DFT results

Calculations on Co4Ni3Cu (space group Pmmm) (under 4 GPa) with AM05 yield a net magnetic moment μ of 1.03 μ_B/atom.
With r²SCAN, we obtain for In2AlSb3 (space group I-4m2) (-0.5% (001) biaxial strain) a min. optical phonon freq. at Γ (imag. as negative) of 41.10 cm⁻¹.
Calculations on Mn2CoCuGe2 (space group P-6m2) with GGA-PBEsol yield a calculated electronic band gap of 0.00 eV.
With GGA-PBE, we obtain for Ta3Mo (space group P4/mmm) (-1.5% biaxial strain in the (001) plane) a density of states within about 0.2 eV of the Fermi energy of 1.066 states/eV per atom.